Calculated properties

SiHBr3 (No. 173), at 8 GPa by vdW-DF-cx -> lowest zone-centre optic mode frequency (negative when imaginary) 73.22 1/cm
Ca2MgNi4Al3 (No. 115) by MACE-MPA-0 (machine-learned potential) -> lowest zone-centre optic mode frequency (negative when imaginary) 29.53 1/cm
Fe2Ir4GaAl (No. 123) by PBEsol -> lowest zone-centre optic mode frequency (negative when imaginary) 88.04 1/cm
Ca2PbBiO6 (No. 146) by MACE-MPA-0 (machine-learned potential) -> lowest zone-centre optic mode frequency (negative when imaginary) 120.4 1/cm
MoWIr4Cd2 (No. 123) by PET-OMat-S (machine-learned potential) -> lowest zone-centre optic mode frequency (negative when imaginary) 97.61 1/cm
MgAg2ZrSe4 (I-4) by PBEsol -> lowest zone-centre optic mode frequency (negative when imaginary) 19.66 1/cm
MgPdRuGe2 (No. 119) by MACE-MPA-0 (machine-learned potential) -> lowest zone-centre optic mode frequency (negative when imaginary) 75.50 1/cm
La3Cu2Sn4 (C2/m) by PBEsol -> lowest zone-centre optic mode frequency (negative when imaginary) 26.42 1/cm
CdI2-type MgI2 (P-3m1) by rev-vdW-DF2 -> lowest zone-centre optic mode frequency (negative when imaginary) 65.36 1/cm
BaY2N2 (No. 139) by SevenNet-l3i5 (machine-learned potential) -> lowest zone-centre optic mode frequency (negative when imaginary) 41.49 1/cm
hexagonal La2O2S (No. 164), +4.5% biaxial strain in the (0001) plane, other dimensions held by MACE-MPA-0 (machine-learned potential) -> lowest zone-centre optic mode frequency (negative when imaginary) 75.91 1/cm
Ti2Mn2Ni2GaAl (No. 115) by LDA -> lowest zone-centre optic mode frequency (negative when imaginary) 160.6 1/cm
Cr4NiGaC2 (P-6m2) by SevenNet-0 (machine-learned potential) -> lowest zone-centre optic mode frequency (negative when imaginary) 63.01 1/cm
ScInS2 (No. 194) by PET-OMAD-S (machine-learned potential) -> lowest zone-centre optic mode frequency (negative when imaginary) 38.91 1/cm
ScIn2Se4 (No. 74) by SevenNet-l3i5 (machine-learned potential) -> lowest zone-centre optic mode frequency (negative when imaginary) 29.73 1/cm
TiTaGe2Si2 (F222) by HSE06 -> lowest zone-centre optic mode frequency (negative when imaginary) 115.1 1/cm